ScVO₂Br₂ [Pmm2, no. 25] was studied in r2SCAN+U+rVV10, where its V/N equals 19.1 Å3/atom.
Within r2SCAN+U+rVV10, RbBiNiBr₆ [P312, no. 149] is found to have an in-plane electron effective mass m*_ab of 13 m_0 and an electron effective mass along [001] of 10 m_0.
Ti₄CuZn [P4/mmm, no. 123] was studied in DFT (r2SCAN), where its worst-axis ρ_0λ equals 22.9 ×10⁻¹⁶ Ω m².
Within DFT (r2SCAN), Sc₃TiRh₄ [P4/mmm, no. 123] is found to have an ε_2^inter(3 eV) of 11 and an ε_2^inter(5 eV) of 13.
C₁₄H₂₄Cu₂O₁₈ [P-1, no. 2] was studied in hybrid DFT (HSE06), where its largest magnitude of the magnetisation integrated over one Cu-centred atomic sphere equals 0.78 μ_B.
Within DFT (r2SCAN), Sr₂NiPt₃Si₄ [P-4m2, no. 115] is found to have a Ni 3d electron count per atom (filled states) of 8.9, a nickel 3d band centre (filled states only, Fermi level at zero) of -1.95 eV, a Pt 5d electron count per atom (filled states) of 9.0, a platinum 5d band centre (filled states only, Fermi level at zero) of -4.25 eV, a Si 3p electron count per atom (filled states) of 3.0 and a silicon 3p band centre (filled states only, Fermi level at zero) of -3.64 eV.
Within DFT (r2SCAN), Ti₆RhPd₅ [Immm, no. 71] is found to have an E_f of -0.58 eV per atom.
PbCe₂Cl₂ [P-3m1, no. 164] was studied in r2SCAN+rVV10, where its E_f equals -1.78 eV per atom.
Y₈C₃OSe₄ [R-3m, no. 166] was studied in DFT (r2SCAN), where its width of the photon-energy range with hyperbolic dispersion equals 0.04 eV and its ⟨ε_2^inter⟩ (800–2500 nm) equals 1.1.
Within r2SCAN+U+rVV10 shifted to the HSE06 gap, Na₂MnNpCl₈ [P2/m, no. 10] is found to have a static index of refraction (electronic only) of 1.77, an optical permittivity ε_opt of 3.13, an index of refraction at 589 nm of 1.82, a zero-frequency electronic birefringence Δn(0) of 0.060, a Δn at 589 nm of 0.078 and an optical absorption edge at 1 μm⁻¹ (direct transitions only) of 2.72 eV.
Within r2SCAN+rVV10, recoil-free γ-ray resonance absorption by antimony-121 in thallium antimony telluride [R-3m, no. 166] is found to have a Sb Mössbauer shift δ (w.r.t. InSb) of -6.72 mm/s, a Sb quadrupole coupling constant of 0.39 mm/s, a V_zz at the Sb nucleus of -0.89 ×10²¹ V/m² and a quadrupole asymmetry parameter for antimony of 0.00.
In2CrF6 [P-1] was studied in r2SCAN+U, where its In 5s electron count per atom (filled states) equals 0.8, its occupied In 5s band centre relative to the VBM equals -5.96 eV, its In 5p electron count per atom (filled states) equals 0.8, its occupied In 5p band centre relative to the VBM equals -5.36 eV, its Cr 3d electron count per atom (filled states) equals 4.3 and its occupied Cr 3d band centre relative to the VBM equals -1.65 eV.
ScCoSi₂ [Cmcm, no. 63] was studied in DFT (r2SCAN), where its plasma frequency ω_p equals 3.27 eV, its root mean square (RMS) electron velocity on the Fermi surface equals 4.93 ×10⁵ m/s, its electrical resistivity times electron MFP equals 25.3 ×10⁻¹⁶ Ω m², its smallest principal plasma frequency equals 2.99 eV, its plasma frequency along the direction where it is highest equals 3.56 eV and its ρλ product along the best axis equals 22.3 ×10⁻¹⁶ Ω m².
Within DFT (r2SCAN), K₂Ag₂F₅ [C2/m, no. 12] is found to have an E_f of -2.02 eV per atom.
Within DFT (r2SCAN), ZrNiB₄ [Pbam, no. 55] is found to have an avg. Bader vol. (Zr) of 11.5 Å^3, an avg. Bader vol. (Ni) of 9.4 Å^3 and an avg. Bader vol. (B) of 8.1 Å^3.
Within r2SCAN+rVV10 shifted to the HSE06 gap, Ca₄PCl₅ [C2/m, no. 12] is found to have a static index of refraction (electronic only) of 1.89, an optical permittivity ε_opt of 3.59, an index of refraction at 589 nm of 1.98, a zero-frequency electronic birefringence Δn(0) of 0.045, a Δn at 589 nm of 0.082 and an Abbe number V_d of 12.